r²SCAN predicts that Pt2PdSi (Pnma) has a magnetic moment of 0.00 μB per atom.

r²SCAN+U+rVV10 predicts that HgTiO3 (R-3) has a magnetic moment of 0.00 μB per atom.

HSE predicts that BeCdSn2P4 (I-4) has a magnetic moment of 0.00 μB per atom.

r²SCAN gives RePt2 (P-3m1) a magnetic moment of 0.00 μB per atom.

r²SCAN gives Cu15TaNb4S20 (P-42m) a magnetic moment of 0.00 μB per atom.

r²SCAN gives Hf2MnIr (Amm2) a magnetic moment of 0.74 μB per atom.

GGA-PBEsol gives Ta2OsB2 (Pmmn) a magnetic moment of 0.00 μB per atom.

r²SCAN+rVV10 gives CuHgTeI (Pna2_1) a magnetic moment of 0.00 μB per atom.

r²SCAN+rVV10 predicts that chalcopyrite MgGeP2 has a magnetic moment of 0.00 μB per atom.

GGA-PBEsol predicts that cubic Laves phase HfW2 has a magnetic moment of 0.00 μB per atom.

r²SCAN gives Zn2SnSiP4 (I-4) a magnetic moment of 0.00 μB per atom.

r²SCAN predicts that BaTiW29Al4Ge2B32 (Cmmm) has a magnetic moment of 0.00 μB per atom.

r²SCAN predicts that Al4As2Se3 (Imm2) has a magnetic moment of 0.00 μB per atom.

r²SCAN predicts that KTa(BO3)2 (Pa-3) has a magnetic moment of 0.00 μB per atom.

r²SCAN predicts that Mg20PdZr9O40 (C2/m) has a magnetic moment of 0.00 μB per atom.

r²SCAN predicts that Ti3Fe4Si (Im-3m) has a magnetic moment of 0.00 μB per atom.

r²SCAN gives Cu3Ti2TaO8 (C2/m) a magnetic moment of 0.00 μB per atom.

GGA-PBEsol gives Hf3GeSi5 (Cmcm) a magnetic moment of 0.00 μB per atom.

r²SCAN gives YMn2NbO6 (R3) a magnetic moment of 0.00 μB per atom.

HSEsol gives CdZnBe3S5 (P21) a magnetic moment of 0.00 μB per atom.

r²SCAN predicts that Ni3GaSi5 (Imm2) has a magnetic moment of 0.00 μB per atom.

r²SCAN gives Cu3Ga4Al7O18 (C2/m) a magnetic moment of 0.00 μB per atom.

HSE predicts that CsCuThTe3 (Cmcm) has a magnetic moment of 0.00 μB per atom.

r²SCAN gives Ag3Mg2TaO6 (P63/mcm) a magnetic moment of 0.00 μB per atom.

r²SCAN predicts that Ba3LaH9 (P3m1) has a magnetic moment of 0.00 μB per atom.

r²SCAN gives Mo2CoB2 (Immm) a magnetic moment of 0.00 μB per atom.

r²SCAN predicts that Gd2Th2UO10 (C2/m) has a magnetic moment of 0.00 μB per atom.

r²SCAN+rVV10 predicts that Na3LaO3 (R-3) has a magnetic moment of 0.00 μB per atom.

r²SCAN+rVV10 gives Ra9Hg2Se9 (Cmcm) a magnetic moment of 0.00 μB per atom.

r²SCAN+rVV10 gives YPdSb (Pnma) a magnetic moment of 0.00 μB per atom.

r²SCAN gives Mn2Cu (C2/m) a magnetic moment of 0.00 μB per atom.

GGA-PBEsol predicts that KNbF6 (Fm-3m) has a magnetic moment of 0.00 μB per atom.